DFT results

Compound & Case & Functional & Remark & Quadrupole coupling C_Q of ¹⁷O [MHz] \\
\hline
non-crystalline InGaZnO4 & O atom (bonded to 3 In and 1 Ga; to 2 In and 1 Ga without the defect; 3.96 Å from the defect) at an O vacancy (charge 0; the missing O was bonded to 1 Ga and 2 Zn; nearest metals Ga at 1.5 Å, Zn at 1.5 Å, Zn at 2.2 Å, Ga at 3.2 Å and Ga at 3.6 Å) & HSE06 on r2SCAN geometries & such values missed their lab check; a learned potential made the glass & 3.14 \\